At the DFT (r2SCAN) level, Cd1 S1 Se1 Zn1 [P3m1] (at a temperature of 300 K) shows a phonon frequency below which 50% of the heat is carried for a grain size of 100 nm of 46 cm⁻¹ and a phonon frequency below which 90% of the heat is carried for a grain size of 100 nm of 103 cm⁻¹. According to DFT (r2SCAN), PtAuF6 [P-1] has a net spin moment of 0.12 Bohr magnetons per atom. According to r2SCAN with spin–orbit coupling, hole carriers in Al2 Mg1 O4 [Cmcm] has a S at carrier concentration 1e+18 cm⁻³ and T = 900 K of 834 μV/K, a S at carrier concentration 1e+19 cm⁻³ and T = 900 K of 636 μV/K, a S at carrier concentration 1e+20 cm⁻³ and T = 900 K of 438 μV/K and a S at carrier concentration 1e+21 cm⁻³ and T = 900 K of 245 μV/K. According to r2SCAN with spin–orbit coupling, C10H8AgClN2 [C2/c] has an intrinsic thermopower along the most conductive direction at 900 K of 816 μV/K, a thermopower S at 900 K (undoped, direction of second-highest electrical conductivity) of 130 μV/K and an undoped Seebeck coefficient along the third-best conducting direction at 900 K of 152 μV/K. At the DFT (PBEsol) level, Gd3 Nb1 O7 [Cmcm] (remark: has imaginary modes) shows a high-frequency dielectric constant ε_∞ of 5.28, an optical refractive index of 2.30, a linear birefringence of 0.059, an electronic zero-frequency reflectivity R(0) of 0.155, an electronic polarizability volume of 20.6 Å³ per formula unit and a maximum polar LO phonon wavenumber of 687 cm⁻¹. At the r2SCAN with spin–orbit coupling level, conduction electrons in Ag1 Ba1 Nb1 S4 [P21/m] shows a S at carrier concentration 1e+18 cm⁻³ and T = 300 K of -694 μV/K, a S at carrier concentration 1e+19 cm⁻³ and T = 300 K of -496 μV/K, a S at carrier concentration 1e+20 cm⁻³ and T = 300 K of -303 μV/K and a S at carrier concentration 1e+21 cm⁻³ and T = 300 K of -138 μV/K. At the DFT (r2SCAN) level, B2 KF shows a frequency ω of the strongest infrared-active mode of 164 cm⁻¹, a band strength A of the most intense IR absorption of 312 km/mol, a combined IR intensity of all vibrational modes of 312 km/mol and a maximum polar LO phonon wavenumber of 323 cm⁻¹. In the lab, KF (Fm-3m) shows a zone-centre LO phonon of 330 cm⁻¹. At the r2SCAN+U and HSE06 level, Mg1 O6 Ti2 V1 [R3] shows a second-order elastic constant C15 of 3.9 GPa. At the HSE06 with spin–orbit coupling level, hole carriers in α-BaAl2Ge2 shows a S at carrier concentration 1e+18 cm⁻³ and T = 900 K of -29 μV/K, a S at carrier concentration 1e+19 cm⁻³ and T = 900 K of -25 μV/K, a S at carrier concentration 1e+20 cm⁻³ and T = 900 K of 18 μV/K and a S at carrier concentration 1e+21 cm⁻³ and T = 900 K of 69 μV/K. At the r2SCAN+rVV10 level, Tl2PdCl6 [Fm-3m] (at 300 K) shows a median free path of the heat carriers of 11 nm, a median group velocity of heat-carrying phonons of 1.3 km s⁻¹ and a median relaxation time τ of the heat carriers of 6.3 ps. At the r2SCAN+U level, Cr1 O6 Sm1 Te1 [P-31c] shows a volume per atom of 12.7 Å³/atom. According to DFT (r2SCAN), SrAl2H2 [P-3m1] has a mean vibrational wavenumber of the Sr sublattice of 97 cm⁻¹, a mean vibrational wavenumber of the Al sublattice of 256 cm⁻¹ and a mean vibrational wavenumber of the H sublattice of 927 cm⁻¹.